Computed values

Calculations on orthorhombic AlGaFe4B4 in Cmmm, #65 (ferromagnetic configuration) with DFT-PBEsol yield a total magnetic moment per atom of 0.51 μB/atom.
With DFT-PBEsol, we obtain for tetragonal VLi4H4 in I4/m, #87 (remark: not the ground state) a total magnetic moment per atom of 0.33 μB/atom.
With hybrid DFT (HSE06), we obtain for a 2D sheet of CrRuCl6 (remark: doubtful) a total magnetic moment per atom of 0.25 μB/atom.
With WC, we obtain for Co3Fe in Pm-3m a total magnetic moment per atom of 1.84 μB/atom.
Calculations on VPF in Cmmm with PW91 (remark: not the ground state) yield a total magnetic moment per atom of 0.41 μB/atom.
Calculations on monoclinic NiPt3MnFe3 in P2/m, #10 with DFT (LDA) yield a total magnetic moment per atom of 1.65 μB/atom.
Calculations on Ag3VIrO5 in P1 with PBE+U yield a total magnetic moment per atom of 0.01 μB/atom.
Calculations on rhombohedral MnCuTe2 in R-3m, #166 with DFT-PBE yield a total magnetic moment per atom of 1.01 μB/atom.
Calculations on a sheet of Cr2F3Cl3 (+2.4% uniaxial strain in its plane, at right angles to a shortest lattice vector) with DFT-PBEsol yield a total magnetic moment per atom of 0.75 μB/atom.
Calculations on hexagonal ReWS4 in P-6m2, #187 (external pressure of 6 GPa) with r2SCAN+rVV10 yield a total magnetic moment per atom of 0.10 μB/atom.
With DFT-PBEsol, we obtain for NbWV2O8 in Cmm2 a total magnetic moment per atom of 0.22 μB/atom.
With DFT-PBEsol, we obtain for orthorhombic CoMgO2 in Pmn21, #31 (ε_biax = +1% in the (010) plane) a total magnetic moment per atom of 0.75 μB/atom.